{"formula": "KIr2O4", "sg": "P21/m", "xc": "r²SCAN", "mass per unit volume [g cm⁻³]": 7.74, "energy above the lowest-energy combination of other phases [meV/atom]": 52, "cohesion energy [eV per atom]": 4.81, "density of states at the Fermi level [per eV per atom]": 0.57}
{"formula": "ScTi2", "sg": "P6/mmm", "xc": "r²SCAN", "mass per unit volume [g cm⁻³]": 4.00, "energy above the lowest-energy combination of other phases [meV/atom]": 81, "cohesion energy [eV per atom]": 4.38, "density of states at the Fermi level [per eV per atom]": 0.90}
{"formula": "Mo2C8O2NCl4", "sg": "Amm2", "xc": "PBEsol", "mass per unit volume [g cm⁻³]": 3.14, "energy above the lowest-energy combination of other phases [meV/atom]": 46, "density of states at the Fermi level [per eV per atom]": 0.33}
{"formula": "TiBr2 (titanium dibromide)", "sg": "P6_3/mmc", "xc": "optB86b-vdW", "mass per unit volume [g cm⁻³]": 5.08, "energy above the lowest-energy combination of other phases [meV/atom]": 20, "expt.": "TiBr2 (CdI2 type, P-3m1): density = 4.66 g/cm³ (X-ray diffraction)"}
{"formula": "B2OS2", "sg": "R3m", "xc": "rev-vdW-DF2", "mass per unit volume [g cm⁻³]": 2.62, "energy above the lowest-energy combination of other phases [meV/atom]": 4}
{"formula": "Ga3AsP2", "sg": "P6_3mc", "xc": "r²SCAN", "mass per unit volume [g cm⁻³]": 4.55, "energy above the lowest-energy combination of other phases [meV/atom]": 12, "cohesion energy [eV per atom]": 3.52}
{"formula": "TlCdSbS3", "sg": "Pmn2_1", "xc": "r²SCAN", "mass per unit volume [g cm⁻³]": 5.08, "energy above the lowest-energy combination of other phases [meV/atom]": 27, "cohesion energy [eV per atom]": 2.95}
{"formula": "LiMgTi2NbC2O3", "sg": "R3m", "xc": "r²SCAN", "mass per unit volume [g cm⁻³]": 4.84, "energy above the lowest-energy combination of other phases [meV/atom]": 53, "cohesion energy [eV per atom]": 6.32, "density of states at the Fermi level [per eV per atom]": 0.15}